Computed values

With DFT-r2SCAN, we obtain for VCr2Cu in P4/nmm a maximum local moment m_max of 2.49 Bohr magnetons, a net magnetization of 0.00 T and a magnitude of the spin polarization at the Fermi level of 0.00 %.